## bare W(110) surface, reaction HfCl4 → HfCl3* + Cl* at a full inhibitor layer of benzoic acid (bound by PhCOOH → C7H5O2* + ½ H2; 2.0 per nm²), less one molecule per cell,, 1.48 nm² supercell, gas pressure 10 Pa
transition-state theory on optB88-vdW//r²SCAN+rVV10 results
remark: not checked against measurements; the product can fall back, so it assumes a further step that takes 1 s; with estimated vibrations
log10 of the net rate per site in s⁻¹, ignoring competing reactions (150 °C): -4.9
log10 of the net rate per site in s⁻¹, ignoring competing reactions (250 °C): -3.9
log10 of the net rate per site in s⁻¹, ignoring competing reactions (350 °C): -3.2

## β-Si$_{3}$N$_{4}$(0001) with 6.0 OH/nm² and 6.0 NH/nm², reaction Ru(C6H6)(chd) → Ru(C6H6)* + chd (Ru(C6H6)(chd) = (benzene)(1,3-cyclohexadiene)ruthenium), 1.50 nm² supercell, gas pressure 10 Pa
transition-state theory on r²SCAN+rVV10 results
remark: this method missed its lab check on sticking probabilities; a higher saddle may lie on the way; a lower path may exist; a structure isn't fully relaxed; the saddle covers only part of the step; the saddle may be that of another motion; the slab has a lower form; with estimated vibrations
log10 of the prefactor of the reaction from the adsorbed state in s⁻¹ (250 °C): 12.6
log10 of the rate constant of the reaction from the adsorbed state in s⁻¹ (250 °C): -23.4

## TiN(111) with a full monolayer of O at the next-layer N lattice sites and 1/3 ML H bonded to O, tricarbonyl(2,3-dimethylbutadiene)ruthenium adsorbed, lateral cell area: 0.93 nm²
rev-vdW-DF2//r²SCAN+rVV10 results
remark: not checked against measurements
molecular adsorption energy (negative if bound): -0.72 eV

## Si-OH/Ge-H-terminated Si$_{0.5}$Ge$_{0.5}$(100), every dimer having OH on its Si and H on its Ge, on alternate sides of the row, reaction O-H* + Ru(EtCp)2 → O-Ru(EtCp)* + EtCpH (Ru(EtCp)2 = bis(ethylcyclopentadienyl)ruthenium), lateral cell area: 1.22 nm²
optB88-vdW//r²SCAN+rVV10 results
remark: not checked against measurements; one random arrangement of the alloy
reaction energy (from the separated reactants to the adsorbed products): 0.00 eV
reaction energy (from the separated reactants to the separated products): 1.74 eV
reaction energy (from the separated reactants to the separated products, with the surface annealed): 1.17 eV
desorption energy of the gaseous product: 1.74 eV

## amorphous SiO2 with 4.1 OH per nm², tricarbonyl(trimethylenemethane)ruthenium adsorbed on a full inhibitor layer of phenol (bound by phenol + OH* → C6H5O* + H2O; 4.1 per nm²), less one molecule per cell,, 1.45 nm² cell, gas at 10 Pa
transition-state theory on rev-vdW-DF2//r²SCAN+rVV10 results
remark: not checked against measurements; one patch of a glass that a learned potential made; the slab has a lower form; with estimated vibrations
log10 of the equilibrium fractional coverage by the intact molecule, ignoring reactions (250 °C): -9.2

## bare Mo(110), reaction Si(OH)(OtBu)3 → Si(OH)(OtBu)2* + OtBu* (Si(OH)(OtBu)3 = tris(tert-butoxy)(hydroxy)silane) at a full inhibitor layer of aniline (bound by aniline → C6H6N* + ½ H2; 2.6 per nm²), less one molecule per cell,, 1.54 nm² cell, gas at 10 Pa
transition-state theory on optB88-vdW//r²SCAN+rVV10 results
remark: not checked against measurements; with estimated vibrations
log10 of the rate constant of the reaction from the adsorbed state in s⁻¹ (250 °C): -14.1

## amorphous HfO$_{2}$ with 6.7 OH/nm², full inhibitor layer of 1-octanethiol (bound by OctSH + OH* → C8H17S* + H2O), lateral cell area 1.19 nm², 4.2 molecules per square nanometre
ωB97M-V//r²SCAN+rVV10 results
remark: r2SCAN+rVV10 missed its lab check on layers' densities and losses; one patch of a glass that a learned potential made; the full layer is unfavourable at 200 °C and 100 Pa
mean reaction energy per molecule: -0.30 eV

## bare Cu(111), reaction [C4H9S]* + AlHMe2 → Me* + [C4H9S]AlHMe (AlHMe2 = hydridodimethylaluminium) at a full inhibitor layer of butanethiol (bound by BuSH → C4H9S* + ½ H2; 6.1 per nm²), 1.48 nm² cell
r²SCAN+rVV10 results
remark: not checked against measurements; from a constrained structure, not a true saddle; the top may be a constrained point on the way into the layer
transition-state energy (relative to the separated reactants): 1.49 eV
activation barrier (from the adsorbed state): 1.81 eV

## bare Ru(0001) surface, bis(cyclopentadienyl)dimethylhafnium adsorbed on a full inhibitor layer of aniline (bound by aniline → C6H6N* + ½ H2; 1.9 per nm²), lateral cell area: 1.57 nm²
rev-vdW-DF2//r²SCAN+rVV10 results
remark: not checked against measurements
molecular adsorption energy (negative if bound): -0.72 eV

## hydroxylated wurtzite ZnO(0001), with 5.6 bridging OH per nm², reaction Hf(NEtMe)4 → Hf(NEtMe)3* + NEtMe* (with further changes of bonds; Hf(NEtMe)4 = tetrakis(ethylmethylamido)hafnium), 1.08 nm² cell
rev-vdW-DF2//r²SCAN+rVV10 results
remark: not checked against measurements; other bonds change too; the polar slab has an unscreened field
reaction energy (from the separated reactants to the adsorbed products, with the surface annealed): -3.30 eV

## disordered RuO$_{2}$ layer on Ru(0001), with 3.8 OH per nm² (a model of ruthenium's native oxide), bis(ethylcyclopentadienyl)ruthenium adsorbed on a full inhibitor layer of acetic acid (bound by AcOH + OH* → C2H3O2* + H2O; 3.8 per nm²), lateral cell area: 1.57 nm²
transition-state theory on optB88-vdW//r²SCAN+rVV10 results
remark: not checked against measurements; its electronic state is in doubt; one patch of a glass that a learned potential made; with estimated vibrations
Arrhenius activation energy of molecular desorption (250 °C): 1.25 eV
log10 of the rate constant of molecular desorption in s⁻¹ (150 °C): 3.3
log10 of the rate constant of molecular desorption in s⁻¹ (250 °C): 6.2
log10 of the rate constant of molecular desorption in s⁻¹ (350 °C): 8.1

## (OH + H)/Si(100)-(2×1) (1 OH and 1 H per dimer, all OH on the same side of the row), reaction O-H* + Hf(NEtMe)4 → O-Hf(NEtMe)3* + HNEtMe (Hf(NEtMe)4 = tetrakis(ethylmethylamido)hafnium), lateral cell area: 1.18 nm²
optB88-vdW//r²SCAN+rVV10 results
remark: not checked against measurements
reaction energy (from the separated reactants to the adsorbed products): -2.75 eV
reaction energy (from the separated reactants to the separated products): -1.80 eV
desorption energy of the gaseous product: 0.95 eV

## amorphous Al$_{2}$O$_{3}$ with 7.2 OH/nm², reaction SiH2Cl2 → SiH2Cl* + Cl* (with one of the surface's OH pulled off it and onto the Si, so that the unit has no bond to the surface), lateral cell area: 1.11 nm²
rev-vdW-DF2//r²SCAN+rVV10 results
remark: not checked against measurements; a product has no bond to the surface, and might desorb; one patch of a glass that a learned potential made; other bonds change too; the slab has a lower form
reaction energy (from the separated reactants to the adsorbed products): -0.71 eV

## bare CoSi2(111), ending in a Si-Co-Si trilayer, reaction MoCl5 → MoCl4* + Cl* at a full inhibitor layer of butanethiol (bound by BuSH → C4H9S* + H*; 3.6 per nm²), 1.10 nm² cell
r²SCAN+rVV10 results
remark: not checked against measurements; a product has no bond to the surface, and might desorb
reaction energy (from the separated reactants to the adsorbed products): -1.70 eV

## wurtzite CoO(0001) with 5.7 bridging OH per nm² (a model of native cobalt oxide), reaction Ru(tmm)(CO)3 → C7H5O3Ru* + H* (by C-H scission, and then H2O leaves to the gas; Ru(tmm)(CO)3 = tricarbonyl(trimethylenemethane)ruthenium) at a full inhibitor layer of 3-hexyne (bound by hexyne + H* → C6H11*; 2.8 per nm²), less one molecule per cell,, lateral cell area: 1.40 nm²
HSE06-D3(BJ)//r²SCAN+rVV10 results
remark: not checked against measurements
reaction energy (from the separated reactants to the adsorbed products): 0.17 eV
reaction energy (from the separated reactants to the separated products): 0.91 eV

## bare Co(0001), reaction Ru(EtCp)2 → Ru(EtCp)* + EtCp* (Ru(EtCp)2 = bis(ethylcyclopentadienyl)ruthenium) at a full inhibitor layer of trimethoxy(propyl)silane (bound by Si(nPr)(OMe)3 → SiC6H15O3* + ½ H2; 1.4 per nm²), less one molecule per cell,, 1.47 nm² cell
r²SCAN+rVV10 results
remark: not checked against measurements; from a constrained structure, not a true saddle
transition-state energy (relative to the separated reactants): 0.18 eV
shift of the transition-state energy by the inhibitor (inhibited less uninhibited surface, each at its best site): 0.79 eV